Simulation summary

r²SCAN predicts that ScLiZnAl (F-43m) has an atomic volume of 16 Å^3/atom.